First-principles data

r2SCAN meta-GGA predicts that gallium impurity at the CSL Σ5 (310)[001] symmetric tilt boundary in fcc silver (solute coverage of one atom per 1.07 nm²) (remark: not checked against measurements) has a surface segregation energy from a substitutional site in bulk Ag, solute left at its as-cleaved site (negative if bound) of -0.24 eV.